1. α-cristobalite SiO2(101) with a single-silanol surface concentration of 4.9 × 10¹⁴ cm⁻², reaction O-SnBr3* + NH3 → O-SnBr2(NH2)* + HBr (co-reactant's ligand exchange; following O-H* + SnBr4 → O-SnBr3* + HBr; the grafted Sn is bonded to one O of the surface), calculated in a cell of 1.63 square nanometers: transition-state theory on HSE06-D3(BJ)//r²SCAN+rVV10 with a ωB97M-V cluster correction (remark: r2SCAN+rVV10 missed its lab check on barriers; the products lie above the transition state) log10 of the pseudo-first-order rate constant (s⁻¹) for reaction of a free site with the gas at 1 Torr and 300 °C -1.8, log10 of the pseudo-first-order rate constant (s⁻¹) for reaction of a free site with the gas at 1 Torr and 400 °C -1.4, base-10 logarithm of the forward reaction rate constant (s⁻¹) from the adsorbed complex at 100 °C -6.7, base-10 logarithm of the forward reaction rate constant (s⁻¹) from the adsorbed complex at 200 °C -2.7, base-10 logarithm of the forward reaction rate constant (s⁻¹) from the adsorbed complex at 300 °C 0.0, base-10 logarithm of the forward reaction rate constant (s⁻¹) from the adsorbed complex at 400 °C 1.8